Calculated properties

[ωB97M-V//r²SCAN+rVV10] hydroxylated m-HfO2(-111) (2.3 terminal OH nm⁻², 2.3 bridging OH nm⁻²), reaction O-H* + Cu(hfac)(vtms) → O-Cu(vtms)* + Hhfac (first ligand exchange; vtms = vinyltrimethylsilane), 1.31 nm² surface cell (remark: r2SCAN+rVV10 missed its lab check on barriers; a higher saddle may lie on the way; a lower path may exist; other bonds change too): activation barrier (from the adsorbed state) = 1.98 eV
[HSE06 hybrid DFT] baddeleyite (ZrO2), pair made of a substitutional F impurity at the O site and interstitial F, charge +1, spin 1/2, on the O site with 3 Zr at a mean 2.09 Å, about C1 symmetry, nucleus: Zr with 6 O at 2.05 to 2.29 Å and 2 F at 2.25 to 2.30 Å, 2.29 Å from the atom with the most spin (remark: the isotropic part lacks core polarization): axial ⁹¹Zr hyperfine coupling b (A∥ = a + 2b) = 0.34 MHz
[r2SCAN meta-GGA] TiB2 (space group P6/mmm), K on Ti's site, rich limits set by the pure elements or spontaneous vacancies, ignoring other compounds (remark: not checked against measurements; may not be converged with the cell's size): solution energy (Ti-rich, K from bulk K) = 9.57 eV, solution energy (B-rich, K from bulk K) = 6.21 eV
[harmonic transition-state theory on RPBE//rev-vdW-DF2] surface reaction CH3CCH* → CH3CC* + H* over η2-CuAl(001) (Al/Cu termination, b < c < a setting): log10 of the forward rate constant in s⁻¹ (200 °C) = -5.1, log10 of the forward rate constant in s⁻¹ (300 °C) = -1.9, log10 of the forward rate constant in s⁻¹ (400 °C) = 0.3, log10 of the backward rate constant in s⁻¹ (300 °C, per site at unit coverages) = 2.9, log10 of the reaction probability per collision from the gas (300 °C) = -7.6
[rev-vdW-DF2] (111) face of bare aluminum, ordered monolayer of the phosphonic acid C6H7O3P (R-PO(OH)2 → RPO3H* + ½ H2, R = phenyl), molecular coverage 4.84 nm⁻², 2 per periodic cell (remark: not checked against measurements): work function of the uncoated surface = 4.26 eV
[PBEsol ΔSCF on r²SCAN+rVV10 geometries] amorphous Al2O3 with 7.2 F atoms/nm², Si atom (bonded to 2 H and 2 I) of intact adsorbed SiH2I2, areal coverage of 0.90 per square nanometer (remark: its lab check passed, but had no case like this; one small patch, and a learned potential made the glass; the surface is metastable, as it has a lower form): core-level Si 2p3/2 binding energy (from the vacuum level of the adsorbate-free surface, calibrated to one measured line) = 108.01 eV
[CCSD(T)//ωB97X-D3(BJ)] gas-phase dissociative electron attachment e⁻ + Mg(OEt)2 → Mg(OEt)⁻ + OEt (remark: not checked against measurements; a structure keeps a stray imaginary mode): thermochemical threshold energy at 0 K = 2.91 eV
[LAK on r²SCAN geometries] amorphous In-Ga-Zn oxide (In:Ga:Zn = 5:1:3), O atom (bonded to 1 Ga and 2 Zn; 3.95 Å from the defect) at two interstitial H from a split H2 (charge 0; as one H on metal and a hydroxyl; the metals nearest to either H are Zn at 1.7 Å, Zn at 2.0 Å, In at 2.5 Å, In at 2.6 Å and In at 2.6 Å) (remark: such values missed their lab check; a learned potential made the glass): quadrupole coupling C_Q of ¹⁷O = 2.98 MHz